DFT results

cubic BAs in F-43m, chromium interstitial (Cr_i), electrically neutral / HSE06 (partly with r2SCAN force constants) + T-matrix and Boltzmann transport (remark: the same calculation in r2SCAN missed its lab check; from a small supercell, whose images affect the defect strongly) / defect density threshold for 10% suppression of κ_ph at T = 300 K: 2.4e+17 cm⁻³ / defect density threshold for 50% suppression of κ_ph at T = 300 K: 2.6e+18 cm⁻³
3C-SiC in F-43m, gallium substitutional on carbon (Ga_C), defect charge -1, carrier-phonon scattering not included / PBEsol (partly with r2SCAN force constants) + T-matrix and Boltzmann transport (remark: the same calculation in r2SCAN missed its lab check on dopants that give free carriers; the defect's scattering is probably a little low; may not be converged in the phonon mesh) / defect density threshold for 10% suppression of κ_ph at T = 300 K: 1.8e+18 cm⁻³ / defect density threshold for 50% suppression of κ_ph at T = 300 K: 4.7e+19 cm⁻³
wurtzite AlN in P6_3mc, hydrogen substitutional on nitrogen (H_N), q = +2, w/o free-carrier scattering, directional avg. / PBEsol (partly with r2SCAN force constants) + T-matrix and Boltzmann transport (remark: the same calculation in r2SCAN missed its lab check on dopants that give free carriers; the defect's scattering is probably a little low) / defect density threshold for 10% suppression of κ_ph at T = 300 K: 5.6e+18 cm⁻³ / defect density threshold for 50% suppression of κ_ph at T = 300 K: 8.5e+19 cm⁻³